bare Si(100), with buckled dimers (p(2×2)), band of the antisymmetric C-H stretch of CH3 bonded to Si (6 modes per cell) at the reacting site after the step SiMe3Cl → SiMe3* + Cl*, 1.2 nm² cell; r2SCAN+rVV10 (remark: not checked against measurements; this method's intensities are noisy on Si and Ge, and weak ones by twofold or more; the product may have lower forms); infrared intensity (per cell, field normal to the surface): 14 km/mol
α-cristobalite SiO2(101) with 4.9 single silanols per nm², band of the O-H stretch of weakly hydrogen-bonded OH bonded to Si (one mode per cell) at the reacting site before the step O-H* + Si(nPr)Cl3 → O-SiCl3* + C3H8, 1.6 nm² cell; PBEsol (remark: not checked against measurements; rough, from few k-points); infrared intensity (per cell, summed over both in-plane directions): 540 km/mol